Computed values

B2GP-PLYP-D3(BJ)//ωB97X-D3(BJ) run on gas-phase dissociation SbMe2(NEt2) → SbMe(NEt2) + CH3 (remark: not checked against measurements) finished: bond dissociation energy at 0 K = 2.35 eV
CCSD(T)//ωB97X-D3(BJ) run on gas-phase dissociation Ge(OH)(OtBu) → Ge(OtBu) + OH (remark: not checked against measurements) finished: bond dissociation energy at 0 K = 4.55 eV
CCSD(T)//ωB97X-D3(BJ) run on gas-phase dissociation MgCp2 → MgCp + Cp (remark: not checked against measurements) finished: bond dissociation energy at 0 K = 3.53 eV
ωB97M-V//ωB97X-D3(BJ) run on reaction SeCl(NiPr2)(g) → SeCl(g) + NiPr2(g) (remark: not checked against measurements) finished: bond dissociation energy at 0 K = 2.29 eV